Relaxed structures from a DFT study of S on As's site at the As core of the 90° Shockley partial in AlAs (F-43m)

They can include metastable forms and reference structures, such as a clean host or a free molecule. Learned potentials proposed many of the starting structures, and made any amorphous part.

The defect in the dipole's cell (Al288As287S, charge -1), relaxed in r2SCAN:
576
Lattice="19.6482 -19.728 0.0167 22.0094 19.728 -0.0284 0 0 16.0645" pbc="T T T"
As 10.986 -10.285 0.011
As 24.896 -10.25 0.005
Al 20.303 -9.45 0.006
As 20.344 -6.989 0.011
As 27.225 -7.004 0.016
Al 22.664 -6.157 0.011
Al 29.531 -6.22 0.035
Al 8.614 -6.128 0.01
As 29.585 -3.772 0.05
As 8.521 -3.671 0.012
As 15.854 -3.696 -0.001
As 22.792 -3.699 0.016
Al 18.216 -2.873 0.008
Al 25.112 -2.857 0.007
As 18.585 -0.431 0.003
As 25.456 -0.411 0.007
Al 1.1 0.417 -0.002
Al 7.931 0.403 0.035
Al 20.905 0.42 -0.003
As 28.189 2.839 0.015
As 35.461 2.831 -0.012
As 21.196 2.873 0.007
Al 23.527 3.709 0.009
Al 16.689 3.753 0.006
As 30.647 6.066 0.014
As 16.756 6.195 0.008
As 23.637 6.171 0.005
Al 32.976 6.946 -0.015
Al 19.052 7 0.003
Al 25.966 6.989 0.01
As 12.152 9.429 -0.012
As 19.069 9.452 0
As 26.001 9.454 -0.003
Al 14.453 10.229 0.015
Al 21.369 10.282 -0.008
Al 28.331 10.273 0.001
As 14.423 12.679 0.043
As 21.325 12.742 -0.021
As 28.303 12.74 -0.016
Al 16.716 13.49 -0.019
Al 23.632 13.568 -0.022
As 3.438 -0.416 0.062
Al 30.593 3.56 0.052
Al 31.885 -3.036 0.204
Al 13.98 0.613 0.256
As 32.37 -0.626 0.641
Al 11.654 0.604 1.362
As 34.695 -0.613 1.706
Al 12.195 -6.065 1.949
As 12.262 -3.579 1.858
Al 39.325 0.431 1.942
As 10.968 2.931 1.922
As 16.973 -16.844 1.991
Al 19.286 -16.015 2.005
As 19.172 -13.558 2.009
As 26.064 -13.525 1.992
Al 14.471 -12.767 2.009
Al 21.484 -12.736 2.012
As 14.474 -10.284 2.008
As 21.451 -10.278 2.013
As 28.336 -10.278 2.003
Al 16.812 -9.451 2.015
Al 30.652 -9.527 2.015
Al 9.829 -9.408 2.022
Al 23.758 -9.447 2.017
As 30.643 -7.097 2.023
As 16.857 -6.982 2.022
As 23.788 -6.991 2.02
As 9.844 -6.913 2.015
Al 19.196 -6.162 2.021
Al 26.098 -6.179 2.02
As 5.034 -3.672 2.015
As 19.33 -3.7 2.031
As 26.188 -3.721 2.021
Al 35.136 -3.032 1.98
Al 21.67 -2.862 2.022
Al 28.494 -2.925 2.039
Al 14.707 -2.819 1.99
As 28.768 -0.465 1.987
As 21.985 -0.41 2.027
Al 4.645 0.423 2.047
Al 17.551 0.403 2.044
Al 24.321 0.436 1.999
As 4.225 2.869 1.993
As 17.769 2.865 2.015
As 24.678 2.884 2.022
Al 34.18 3.576 1.993
Al 20.072 3.7 2.021
Al 27.046 3.689 2.025
Al 6.489 3.755 1.961
Al 13.234 3.794 1.975
As 34.141 6.076 1.989
As 13.294 6.231 2.007
As 20.18 6.161 2.013
As 27.135 6.157 2.02
Al 29.489 6.941 2.027
Al 8.713 7.011 1.961
Al 15.603 6.986 2.012
Al 22.489 6.997 2.014
As 15.611 9.431 2.018
As 29.518 9.434 2.007
As 22.524 9.461 2.004
Al 17.908 10.251 2.007
Al 24.841 10.29 2.004
As 17.869 12.704 1.996
As 24.812 12.755 1.99
Al 20.157 13.546 1.987
Al 27.135 13.591 1.994
As 20.042 16.004 1.963
Al 22.327 16.849 1.967
As 21.993 19.304 1.969
Al 32.934 -6.315 2.104
Al 7.36 -2.792 2.053
As 15.274 -0.424 2.07
As 31.748 2.759 2.118
As 32.892 -3.885 2.225
As 7.025 -0.343 2.175
Al 31.021 0.389 2.416
As 11.797 -0.389 3.679
Al 35.738 0.41 3.812
Al 11.206 -2.762 3.928
As 38.122 -0.424 3.886
As 20.44 -16.852 4.011
Al 22.742 -16.024 4.021
As 15.676 -13.568 4.011
As 22.628 -13.568 4.02
Al 18.003 -12.742 4.016
Al 24.927 -12.742 4.016
As 10.992 -10.278 4.026
As 17.98 -10.279 4.018
As 24.884 -10.291 4.021
Al 20.303 -9.456 4.021
Al 27.188 -9.495 4.015
Al 13.317 -9.404 4.008
As 27.184 -7.056 4.026
As 20.345 -6.995 4.025
As 13.34 -6.913 3.991
Al 29.5 -6.342 4.03
Al 22.661 -6.161 4.026
Al 15.701 -6.125 4.029
Al 8.688 -6.011 4.027
As 29.484 -3.925 4.023
As 36.286 -3.773 4.004
As 15.805 -3.658 4.043
As 22.787 -3.703 4.03
As 8.717 -3.493 4.034
Al 3.797 -2.874 4.013
Al 18.189 -2.856 4.038
Al 25.104 -2.875 4.027
As 3.446 -0.421 4.009
As 25.387 -0.419 4.024
Al 1.126 0.422 3.984
Al 14.095 0.389 4.045
Al 27.692 0.412 3.962
As 14.323 2.863 3.97
As 21.205 2.876 4.032
As 35.449 2.854 3.975
As 7.562 3.012 3.996
Al 16.623 3.681 4.013
Al 23.533 3.715 4.029
Al 37.79 3.697 3.965
Al 9.864 3.783 3.952
As 16.722 6.141 4.019
As 9.856 6.229 3.964
As 23.648 6.18 4.023
Al 12.155 7.012 4.013
Al 19.026 6.967 4.019
Al 25.978 7.006 4.022
Al 32.988 6.957 4.004
As 12.15 9.447 4.022
As 19.055 9.425 4.011
As 26.023 9.478 4.011
Al 14.467 10.196 4.037
Al 21.356 10.266 4.01
Al 28.359 10.312 4.009
As 21.318 12.727 3.995
As 28.364 12.802 3.997
Al 16.723 13.498 4.009
Al 23.623 13.558 3.995
As 23.502 16.016 3.977
Al 18.882 16.851 3.957
As 18.569 -0.413 4.102
Al 20.905 0.422 4.065
As 28.205 2.841 4.052
Al 30.618 3.617 4.119
As 30.647 6.103 4.064
As 14.455 12.629 4.065
Al 31.701 -3.056 4.222
Al 8.046 0.613 4.27
As 31.184 -0.638 4.743
Al 10.367 0.602 5.384
As 28.905 -0.612 5.831
As 34.849 -0.483 5.857
Al 39.302 0.42 5.91
As 10.977 2.936 5.94
As 16.955 -16.854 6.005
Al 19.276 -16.027 6.019
As 19.165 -13.566 6.027
As 26.061 -13.524 6.04
Al 14.513 -12.724 6.021
Al 21.479 -12.744 6.029
As 14.494 -10.253 6.013
As 21.445 -10.284 6.032
As 28.338 -10.276 6.025
Al 23.753 -9.455 6.028
Al 30.648 -9.504 6.049
Al 9.832 -9.406 6.034
Al 16.829 -9.44 6.026
As 16.873 -6.978 6.024
As 23.779 -7.001 6.036
As 9.844 -6.912 6.033
Al 19.209 -6.16 6.034
Al 26.09 -6.208 6.037
Al 12.193 -6.063 6.021
As 26.165 -3.757 6.042
As 5.01 -3.703 6.015
As 19.348 -3.702 6.035
As 12.253 -3.575 6.024
Al 28.476 -3.032 6.022
Al 21.687 -2.864 6.044
Al 35.135 -2.949 5.994
Al 7.324 -2.81 6.025
As 4.215 2.875 6.02
As 17.743 2.864 6.031
As 24.68 2.89 6.042
Al 13.265 3.725 5.987
Al 20.059 3.692 6.034
Al 27.035 3.703 6.038
Al 34.276 3.692 6.022
Al 6.488 3.755 6.03
As 13.288 6.178 6.009
As 20.171 6.156 6.03
As 27.133 6.169 6.035
As 34.198 6.159 6.009
Al 8.715 7.007 5.984
Al 15.595 6.961 6.029
Al 22.484 6.99 6.029
As 15.614 9.405 6.041
As 22.518 9.453 6.02
As 29.513 9.459 6.026
Al 17.909 10.233 6.019
Al 24.836 10.278 6.018
As 17.881 12.684 6.006
As 24.801 12.74 6.004
Al 20.161 13.551 5.999
Al 27.123 13.569 6
As 20.044 16.015 5.97
Al 22.331 16.857 5.982
As 22.007 19.316 5.958
As 30.642 -7.067 6.059
Al 32.949 -6.317 6.081
As 32.924 -3.881 6.132
Al 14.669 -2.796 6.071
As 6.749 -0.411 6.102
As 22.044 -0.416 6.058
Al 4.475 0.413 6.058
Al 17.381 0.416 6.097
Al 24.363 0.44 6.053
As 31.947 2.829 6.133
Al 29.478 6.977 6.052
As 14.994 -0.349 6.197
Al 32.631 0.448 6.369
As 10.222 -0.405 7.684
Al 35.973 0.392 7.839
Al 10.839 -2.786 7.937
As 20.429 -16.854 8.032
Al 22.73 -16.023 8.04
As 15.681 -13.56 8.032
As 22.632 -13.56 8.039
Al 18.007 -12.734 8.038
Al 24.922 -12.697 8.034
As 10.993 -10.27 8.046
As 17.982 -10.27 8.039
As 24.899 -10.247 8.038
Al 13.328 -9.429 8.027
Al 20.306 -9.448 8.042
Al 27.21 -9.449 8.033
As 13.372 -6.955 8.007
As 20.35 -6.985 8.046
As 27.234 -6.995 8.047
Al 22.671 -6.155 8.049
Al 8.613 -6.127 8.044
Al 15.724 -6.148 8.036
As 36.294 -3.805 7.98
As 8.52 -3.67 8.046
As 15.861 -3.691 8.036
Al 3.814 -2.863 8.033
Al 18.225 -2.868 8.05
As 18.601 -0.426 8.048
As 25.588 -0.416 7.996
As 38.276 -0.436 7.951
Al 1.094 0.416 8.037
Al 27.974 0.417 7.999
As 35.474 2.826 8.012
As 7.626 2.879 8.011
As 21.2 2.875 8.045
As 28.248 2.861 8.023
As 14.402 3.013 8.023
Al 37.796 3.704 8
Al 9.881 3.768 7.955
Al 16.686 3.756 8.041
As 9.851 6.213 7.989
As 16.753 6.197 8.044
As 23.638 6.171 8.041
Al 12.157 6.987 8.019
Al 19.049 7.003 8.038
Al 25.969 6.985 8.046
Al 32.992 6.966 8.024
As 12.15 9.429 8.033
As 19.066 9.455 8.035
As 26.001 9.451 8.031
Al 14.461 10.199 8.047
Al 21.367 10.285 8.026
Al 28.329 10.277 8.035
As 21.323 12.744 8.014
As 28.301 12.743 8.018
Al 16.726 13.476 8.008
Al 23.631 13.57 8.012
As 23.511 16.029 7.997
Al 18.894 16.827 7.982
Al 29.544 -6.209 8.063
As 22.81 -3.692 8.053
As 29.611 -3.743 8.064
Al 25.139 -2.861 8.055
As 3.434 -0.416 8.098
Al 7.93 0.403 8.07
Al 20.928 0.42 8.056
Al 30.645 3.621 8.107
Al 23.531 3.709 8.05
As 30.657 6.108 8.055
As 14.443 12.637 8.07
Al 31.94 -3.046 8.187
Al 13.975 0.614 8.292
As 32.531 -0.643 8.595
Al 11.65 0.606 9.398
As 34.79 -0.625 9.719
As 12.262 -3.578 9.891
As 16.971 -16.846 10.032
Al 19.285 -16.016 10.042
As 19.173 -13.557 10.044
As 26.065 -13.519 10.026
Al 14.477 -12.767 10.043
Al 21.486 -12.733 10.046
As 14.479 -10.282 10.041
As 21.458 -10.272 10.047
As 28.336 -10.266 10.039
Al 16.816 -9.448 10.049
As 9.845 -6.911 10.05
Al 12.196 -6.063 9.983
As 5.032 -3.67 10.05
Al 35.172 -3.052 10.001
Al 14.707 -2.818 10.024
Al 24.455 0.417 10.047
Al 39.305 0.428 9.993
As 4.225 2.872 10.027
As 10.967 2.933 9.956
As 17.769 2.869 10.049
As 24.704 2.875 10.047
Al 34.194 3.57 10.029
Al 6.489 3.759 9.995
Al 13.233 3.795 10.009
As 27.146 6.142 10.048
As 34.151 6.073 10.021
As 13.294 6.232 10.043
As 20.179 6.165 10.047
Al 8.713 7.02 9.996
Al 22.489 6.999 10.048
As 29.518 9.443 10.043
As 22.522 9.463 10.037
Al 17.906 10.254 10.043
Al 24.84 10.29 10.037
As 17.866 12.708 10.036
As 24.811 12.756 10.024
Al 20.155 13.549 10.023
Al 27.133 13.592 10.028
As 20.035 16.008 10.003
Al 22.322 16.851 10.004
As 21.98 19.306 10.009
Al 30.646 -9.503 10.055
Al 9.832 -9.406 10.059
Al 23.766 -9.437 10.051
As 30.636 -7.064 10.07
As 16.865 -6.978 10.056
As 23.805 -6.98 10.054
Al 32.948 -6.346 10.114
Al 19.206 -6.157 10.057
Al 26.115 -6.161 10.055
As 19.352 -3.694 10.066
As 26.23 -3.701 10.064
Al 21.7 -2.855 10.064
Al 28.544 -2.899 10.079
Al 7.358 -2.792 10.087
As 15.273 -0.422 10.102
As 22.078 -0.407 10.057
As 28.889 -0.445 10.079
Al 4.641 0.425 10.082
Al 17.549 0.407 10.077
Al 20.071 3.705 10.054
Al 27.07 3.666 10.064
Al 15.603 6.987 10.051
Al 29.489 6.955 10.069
As 15.611 9.43 10.062
As 32.937 -3.928 10.191
As 7.022 -0.343 10.21
As 31.769 2.761 10.153
Al 31.183 0.353 10.324
As 11.796 -0.39 11.712
As 38.089 -0.426 11.94
Al 35.679 0.371 11.922
As 20.443 -16.848 12.047
As 15.671 -13.578 12.046
Al 13.316 -9.408 12.041
As 13.341 -6.916 12.024
Al 3.793 -2.872 12.048
Al 11.205 -2.762 11.961
As 3.439 -0.42 12.043
Al 1.117 0.424 12.023
As 35.439 2.828 12.015
As 14.324 2.863 12.002
As 7.563 3.015 12.029
Al 16.622 3.685 12.047
Al 37.777 3.685 12.005
Al 9.865 3.787 11.985
As 9.857 6.233 11.996
As 23.651 6.174 12.049
Al 32.99 6.946 12.039
Al 12.154 7.02 12.045
Al 25.982 6.998 12.05
As 19.054 9.429 12.047
As 26.025 9.473 12.04
Al 21.355 10.269 12.044
Al 28.357 10.314 12.045
As 21.315 12.73 12.031
As 28.363 12.803 12.031
Al 16.715 13.508 12.05
Al 23.621 13.559 12.028
As 23.497 16.017 12.013
Al 18.871 16.853 12
Al 22.745 -16.018 12.055
As 22.635 -13.559 12.053
Al 17.999 -12.744 12.05
Al 24.934 -12.726 12.05
As 10.994 -10.286 12.059
As 17.983 -10.28 12.052
As 24.901 -10.269 12.055
Al 20.307 -9.452 12.055
Al 27.204 -9.455 12.051
As 20.358 -6.99 12.058
As 27.218 -7.006 12.064
Al 29.523 -6.227 12.078
Al 15.701 -6.125 12.061
Al 22.678 -6.15 12.063
Al 8.687 -6.011 12.06
As 29.548 -3.782 12.102
As 36.273 -3.765 12.06
As 15.808 -3.658 12.073
As 22.826 -3.692 12.067
As 8.716 -3.493 12.066
Al 31.819 -2.998 12.15
Al 18.194 -2.854 12.064
Al 25.155 -2.853 12.087
S 32.036 -0.706 12.148
As 18.585 -0.412 12.121
As 25.539 -0.411 12.086
Al 14.093 0.39 12.076
Al 20.929 0.419 12.074
As 28.215 2.838 12.096
As 21.212 2.875 12.056
Al 23.544 3.707 12.056
As 16.722 6.145 12.056
As 30.651 6.098 12.092
Al 19.025 6.972 12.052
As 12.149 9.458 12.053
Al 14.463 10.212 12.078
As 14.444 12.647 12.11
Al 27.919 0.371 12.203
Al 30.602 3.611 12.151
Al 8.047 0.615 12.302
Al 10.368 0.604 13.416
As 16.952 -16.854 14.042
As 14.484 -10.273 14.045
As 5.01 -3.703 14.046
As 34.742 -0.459 13.993
Al 39.28 0.415 13.956
As 10.979 2.938 13.971
Al 13.267 3.727 14.018
As 34.173 6.106 14.043
As 13.29 6.18 14.037
Al 8.717 7.015 14.015
As 22.52 9.45 14.049
Al 24.837 10.276 14.047
As 17.874 12.691 14.045
As 24.802 12.739 14.034
Al 20.155 13.555 14.035
Al 27.123 13.569 14.033
As 20.034 16.017 14.012
Al 22.323 16.858 14.018
As 21.993 19.317 13.996
Al 19.273 -16.025 14.052
As 19.166 -13.563 14.059
As 26.065 -13.519 14.071
Al 14.489 -12.751 14.053
Al 21.482 -12.737 14.061
As 21.455 -10.275 14.064
As 28.341 -10.266 14.056
Al 16.82 -9.45 14.057
Al 30.648 -9.484 14.075
Al 9.83 -9.412 14.065
Al 23.763 -9.437 14.06
As 16.87 -6.986 14.055
As 23.805 -6.979 14.07
As 30.639 -7.044 14.088
As 9.843 -6.916 14.064
Al 32.931 -6.256 14.115
Al 19.207 -6.164 14.062
Al 26.117 -6.155 14.075
Al 12.192 -6.066 14.051
As 19.346 -3.706 14.061
As 26.248 -3.701 14.092
As 12.252 -3.577 14.055
Al 21.687 -2.866 14.065
Al 35.122 -2.903 14.052
Al 7.324 -2.809 14.056
Al 14.668 -2.797 14.099
Al 28.549 -2.813 14.117
As 6.75 -0.41 14.132
As 22.042 -0.419 14.071
Al 4.477 0.415 14.087
Al 17.382 0.414 14.113
Al 24.367 0.428 14.061
As 31.883 2.719 14.13
As 4.218 2.877 14.052
As 17.746 2.862 14.059
As 24.68 2.884 14.069
Al 34.225 3.619 14.052
Al 20.062 3.69 14.058
Al 27.036 3.704 14.08
Al 6.49 3.759 14.061
As 20.174 6.154 14.058
As 27.131 6.17 14.066
Al 15.593 6.97 14.065
Al 22.487 6.987 14.056
Al 29.478 6.967 14.083
As 15.609 9.418 14.08
As 29.514 9.452 14.058
Al 17.907 10.24 14.054
As 32.892 -3.807 14.173
As 14.995 -0.351 14.223
As 29.174 -0.449 14.154
Al 32.293 0.259 14.273
As 10.223 -0.406 15.714
Al 35.928 0.394 15.912
As 13.367 -6.963 16.038
As 36.273 -3.793 16.03
Al 10.84 -2.787 15.967
As 38.243 -0.434 15.996
Al 27.817 0.381 15.977
As 7.628 2.879 16.041
Al 37.782 3.706 16.032
Al 9.883 3.768 15.985
As 9.854 6.213 16.017
Al 12.16 6.988 16.045
As 23.514 16.027 16.025
Al 18.877 16.832 16.024
As 20.431 -16.854 16.062
Al 22.731 -16.023 16.07
As 15.675 -13.56 16.064
As 22.631 -13.561 16.07
Al 18.002 -12.735 16.068
Al 24.921 -12.698 16.065
As 17.978 -10.272 16.069
Al 27.206 -9.453 16.065
Al 13.32 -9.439 16.057
Al 15.718 -6.153 16.065
Al 3.816 -2.863 16.063
As 14.404 3.013 16.053
